LiLuSTe in P3m1, substitutional I on the Te site, 1 of 9 replaced / SCAN+rVV10 (remark: doubtful: the moment doesn't fit the electron count, so bands are partly filled on this k-mesh) / net spin magnetic moment per cell 0.759 Bohr magnetons / largest local magnetic moment (spin contribution) 0.047 Bohr magnetons
Na2TiGeO5 in P4/nmm, neutral Ti vacancy, 36-atom cell / vdW-DF / net spin magnetic moment per cell 4 Bohr magnetons / largest local magnetic moment (spin contribution) 1.326 Bohr magnetons
Ba4HfO6 in R-3c, substitutional Ta on the Hf site, 1 of 4 replaced / DFT-PBEsol / net spin magnetic moment per cell 1 Bohr magnetons / largest local magnetic moment (spin contribution) 0.081 Bohr magnetons
Ga2Al3As4Sb in Imm2, neutral Al monovacancy (site 3 of 3), supercell of 30 atoms / DFT (r2SCAN) (remark: doubtful: the moment doesn't fit the electron count, so bands are partly filled on this k-mesh) / net spin magnetic moment per cell 1.865 Bohr magnetons / largest local magnetic moment (spin contribution) 0.240 Bohr magnetons
YSc4InN6 in Pm, neutral Sc vacancy (site 4 of 4), 24-atom cell / LAK (remark: doubtful: the moment doesn't fit the electron count, so bands are partly filled on this k-mesh) / net spin magnetic moment per cell 2.839 Bohr magnetons / largest local magnetic moment (spin contribution) 0.431 Bohr magnetons
Zn4SSe2Te in R3m, substitutional As on the S site, 1 of 4 replaced / hybrid DFT (HSE06) (remark: doubtful) / net spin magnetic moment per cell 0.000 Bohr magnetons / largest local magnetic moment (spin contribution) 0.000 Bohr magnetons
BaCuPS4 in I-4, neutral P monovacancy, supercell of 28 atoms / DFT-PBEsol / net spin magnetic moment per cell 0.988 Bohr magnetons / largest local magnetic moment (spin contribution) 0.152 Bohr magnetons
Ruddlesden-Popper Ba2SnO4 in I4/mmm, substitutional Re on the Sn site, 1 of 5 replaced / DFT (r2SCAN) / net spin magnetic moment per cell 3 Bohr magnetons
CoI3 in C2/m, neutral Co monovacancy, supercell of 32 atoms / r2SCAN+rVV10 (remark: doubtful) / net spin magnetic moment per cell 0.013 Bohr magnetons / largest local magnetic moment (spin contribution) 0.141 Bohr magnetons
hexagonal Ga2S3 in P6_1, substitutional Bi on the S site (site 3 of 3), 1 of 18 replaced / DFT (r2SCAN) / net spin magnetic moment per cell 1 Bohr magnetons / largest local magnetic moment (spin contribution) 0.309 Bohr magnetons
BaMg2As2O8 in R-3, substitutional W on the As site, 1 of 8 replaced / r2SCAN+D3(BJ)-ATM / net spin magnetic moment per cell 0.976 Bohr magnetons
KAlSiO4 in I-4, substitutional Pb on the Al site, 1 of 4 replaced / mBEEF / net spin magnetic moment per cell 1 Bohr magnetons / largest local magnetic moment (spin contribution) 0.237 Bohr magnetons